Simulation summary

- freestanding (111)-oriented HfO<sub>2</sub> thin film 3 cation layers thick, cut from the ferroelectric orthorhombic Pca2_1 phase, polar axis along c, 4 H<sub>2</sub>O adsorbed on each surface and 1 H⁺ transferred from the positive to the negative surface per 45 Å² cell: HSE06 on r²SCAN+rVV10 geometries (remark: this method missed its lab check; some molecules are loosely bound and turn easily; sensitive to the arrangement of H; the k-mesh can miss a band edge) bulk-referenced IP on the positive side of the polarization 6.96 eV, ionization energy from the bulk VBM at the negative polar surface 6.03 eV
- freestanding (001)-oriented Hf<sub>0.5</sub>Zr<sub>0.5</sub>O<sub>2</sub> thin film 4 cation layers thick, cut from the ferroelectric orthorhombic Pca2_1 phase, P<sub>s</sub> along c, interleaved Hf and Zr atomic layers, each surface carrying 2 H<sub>2</sub>O and the positive one donating 1 H⁺ to the negative one, counts per 26 Å² cell: one-shot HSE06 on r²SCAN+rVV10 orbitals and geometries (remark: not checked against measurements; sensitive to the arrangement of H; the k-mesh can miss a band edge) ionisation energy of the positively polarised face 6.78 eV, ionization potential of the negatively polarized surface 6.36 eV, electron affinity χ of the positively poled surface 1.00 eV, EA of the negatively polarized surface 0.58 eV, calculated electronic band gap (counting any surface states) 5.78 eV
- a free-standing (111) film of 5 cation layers cut from cubic P-43m ZrO2, at -1.5% biaxial strain, bare, held to its symmetry: r²SCAN+rVV10 (remark: the same calculation in HSE06 missed its lab check; keeps its phase only while its symmetry is held; the k-mesh can miss a band edge) bulk-referenced IP on the positive side of the polarization 7.68 eV, ionization energy from the bulk VBM at the negative polar surface 7.76 eV